DFT results

Task: estimate the HSE06 result for a pair made of a Ca-for-Al substitution and an Y-for-Al substitution in alpha-Al2O3 (charge 0, spin 1/2, about C1 symmetry, nucleus: Y with 8 O at 2.07 to 3.00 Å, part of the defect, 4.13 Å from the atom with the most spin).
Answer: ∫(ρ↑ − ρ↓) dV over the atom's Voronoi cell 0.011 electrons, net s-electron spin within the atom's projector augmented-wave sphere 0.002 electrons, l = 1 component of the spin population in the atom's PAW sphere 0.018 electrons, atomic d spin population ρ_d (PAW sphere) 0.012 electrons and atomic f spin population ρ_f (PAW sphere) 0.004 electrons

Task: estimate the RPBE at r2SCAN's lattice result for a pair made of a Mg-for-Si substitution and a C-site vacancy in 4H-SiC (4H polytype, charge -2, Cs symmetry, local vibrational mode: the highest of 3, mostly of atoms other than the defect's Mg, in a phonon gap) (remark: its lab check passed, but had no case like this).
Answer: harmonic vibrational wavenumber 690 cm⁻¹

Q: What does HSE06 give for Zn on Se's site in free-standing monolayer 2H-WSe2 (remark: such values missed their lab check)?
A: The ε(−/2−) − E_v is 2.47 eV, the E_c − ε(−/2−) is -0.39 eV and the ε(-1/-2) − E_vac is -3.00 eV.

Q: What does PBEsol give for the band of the umbrella of CH3 bonded to N (mixed with the antisymmetric deformation of CH3 bonded to Mo and Si; 2 modes per cell) at the reacting site after the step SiMe3(NMe2) → SiMe3* + NMe2* on bare Mo(110) (1.1 nm² cell) (remark: not checked against measurements; the product may have lower forms)?
A: The I_IR per cell (E ⊥ surface) is 1.2 km/mol.